Simulation summary

## cobalt aluminum chloride (CoAlCl6) [C2/m]
SCAN+rVV10 results
remark: doubtful: it includes the strain energy of another functional's geometry
heat of formation: -1.43 eV atom⁻¹